Calculated properties

- Zr2Pd (Fmmm): r2SCAN density of states within about 0.4 eV of the Fermi level 0.666 states/eV per atom
- CaZnCu (P4/nmm): r2SCAN+rVV10 computed band gap 0.00 eV
- Co3Cd2B2 (Cmmm): PET-OMat-S (machine-learned potential) lowest optical phonon at the zone centre (negative if imaginary) 67.94 cm⁻¹
- Ga2C (P63/mmc): r2SCAN energy of formation 0.41 eV/atom